Simulation summary

r2SCAN run on low-density a-InGaZnO4 (ρ = 5.53 g/cm³), O atom (bonded to 2 Ga and 1 Zn; 3.17 Å from the defect) at an O vacancy (charge +2; the missing O was bonded to 1 In, 1 Ga and 2 Zn; nearest metals Ga at 2.4 Å, In at 2.5 Å, Zn at 2.5 Å, Zn at 2.8 Å and Ga at 3.2 Å) (remark: not checked against measurements; a learned potential made the glass; without the cell's charged background, about 0.2 eV higher per unit of positive charge; with the core hole its sign may differ) finished: ΔE_B(O 1s, initial state) with respect to the pristine-film O average = 0.55 eV, initial-state ΔBE(O 1s) vs. the same atom without the defect = 0.20 eV